Simulation summary

## HfTiO4 (space group P2/c)
r2SCAN results
me* (DOS): 5.5 m₀
effective density of states in the conduction band at 300 K: 3.3e+20 per cm³
energy separation to the next conduction band: 0.00 eV
mh*: 2.3 m₀
hole density-of-states effective mass: 3.5 m₀
effective density of states in the valence band at 300 K: 1.6e+20 per cm³

## Cs3Sr2PaSe6 (space group #12)
r2SCAN+rVV10 results
me* (DOS): 22 m₀
effective density of states in the conduction band at 300 K: 2.6e+21 per cm³
energy separation to the next conduction band: 0.16 eV
mh*: 2.8 m₀
hole density-of-states effective mass: 5.3 m₀
effective density of states in the valence band at 300 K: 3e+20 per cm³

## FrIF2 (space group R-3m)
r2SCAN results
me* (DOS): 0.85 m₀
effective density of states in the conduction band at 300 K: 2e+19 per cm³
energy separation to the next conduction band: 2.79 eV
mh*: 5.2 m₀
hole density-of-states effective mass: 8.7 m₀
effective density of states in the valence band at 300 K: 6.4e+20 per cm³

## Na2PuCl5 (space group #63)
r2SCAN+rVV10 results
me* (DOS): 8.2 m₀
effective density of states in the conduction band at 300 K: 5.9e+20 per cm³
CB1–CB2 separation within the CBM spin channel: 0.00 eV
ΔE from CBM to opposite-spin CBM: 1.62 eV
mh*: 42 m₀
hole density-of-states effective mass: 16 m₀

## MgNi2O4 (space group #141)
r2SCAN+U results
me* (DOS): 2.1 m₀
effective density of states in the conduction band at 300 K: 7.8e+19 per cm³
CB1–CB2 separation within the CBM spin channel: 0.00 eV
ΔE from CBM to opposite-spin CBM: 1.49 eV
mh*: 1.7 m₀
hole density-of-states effective mass: 1.1 m₀

## Sr3Ce2ZrAs6 (space group #12)
r2SCAN+rVV10 results
me* (DOS): 12 m₀
effective density of states in the conduction band at 300 K: 1e+21 per cm³
energy separation to the next conduction band: 0.00 eV
mh*: 0.90 m₀
hole density-of-states effective mass: 1.5 m₀
effective density of states in the valence band at 300 K: 4.7e+19 per cm³

## LiCmOSe (space group #129)
r2SCAN results
me* (DOS): 0.41 m₀
effective density of states in the conduction band at 300 K: 6.5e+18 per cm³
CB1–CB2 separation within the CBM spin channel: 0.32 eV
mh*: 1.0 m₀
hole density-of-states effective mass: 4.5 m₀
effective density of states in the valence band at 300 K: 2.4e+20 per cm³

## Li8As2Po (space group #71)
r2SCAN results
me* (DOS): 0.63 m₀
effective density of states in the conduction band at 300 K: 1.3e+19 per cm³
energy separation to the next conduction band: 0.89 eV
mh*: 0.57 m₀
hole density-of-states effective mass: 1.1 m₀
effective density of states in the valence band at 300 K: 2.8e+19 per cm³

## Rb3La2PuSe6 (space group #12)
r2SCAN+rVV10 results
me* (DOS): 13 m₀
effective density of states in the conduction band at 300 K: 1.2e+21 per cm³
CB1–CB2 separation within the CBM spin channel: 0.00 eV
ΔE from CBM to opposite-spin CBM: 0.66 eV
hole density-of-states effective mass: 15 m₀
effective density of states in the valence band at 300 K: 1.5e+21 per cm³

## Na2CaUCl8 (space group #10)
r2SCAN+U results
me* (DOS): 13 m₀
effective density of states in the conduction band at 300 K: 1.2e+21 per cm³
CB1–CB2 separation within the CBM spin channel: 0.00 eV
ΔE from CBM to opposite-spin CBM: 0.93 eV
mh*: 35 m₀
hole density-of-states effective mass: 9.0 m₀

## Ca2Cu3O4Br2 (space group #139)
r2SCAN results
me* (DOS): 1.7 m₀
effective density of states in the conduction band at 300 K: 5.6e+19 per cm³
CB1–CB2 separation within the CBM spin channel: 0.25 eV
ΔE from CBM to opposite-spin CBM: 0.04 eV
mh*: 1.3 m₀
hole density-of-states effective mass: 2.0 m₀

## Ra2Cu(PO4)2 (space group #12)
r2SCAN results
me* (DOS): 13 m₀
effective density of states in the conduction band at 300 K: 1.2e+21 per cm³
CB1–CB2 separation within the CBM spin channel: 2.35 eV
mh*: 21 m₀
hole density-of-states effective mass: 12 m₀
effective density of states in the valence band at 300 K: 1e+21 per cm³